{"compound": "NbRu5Al4", "space_group": "P4/mmm", "system": "at 6 GPa", "method": "r²SCAN", "relative volume change [%]": -2.482}
{"compound": "NbPt₄Se₈Te₂", "space_group": "No. 156", "system": "pressure: 1 GPa", "method": "r2SCAN+D3(BJ)", "relative volume change [%]": -3.000}
{"compound": "Ge3Sc2Se3Te3", "space_group": "R3m", "system": "at 4 GPa", "method": "r2SCAN+rVV10", "relative volume change [%]": -9.339}
{"compound": "Hf-Mn-Ga compound Hf₂Mn₃Ga", "space_group": "No. 166", "system": "pressure: 5 GPa", "method": "r²SCAN", "relative volume change [%]": -2.393}
{"compound": "In₂GaSe₂S", "space_group": "No. 156", "system": "pressure: 0.5 GPa", "method": "HSE06+D3", "relative volume change [%]": -2.311}
{"compound": "Ba₂Al₂O₅ (barium aluminum oxide)", "space_group": "No. 123", "system": "pressure: 5 GPa", "method": "HSE", "relative volume change [%]": -3.237}
{"compound": "Nb-Re compound Nb₈Re", "space_group": "No. 139", "system": "pressure: 16 GPa", "method": "r²SCAN", "relative volume change [%]": -7.030}
{"compound": "C₅H₉NO₃S", "space_group": "No. 1", "system": "pressure: 3 GPa", "method": "r2SCAN+D3(BJ)", "relative volume change [%]": -11.95}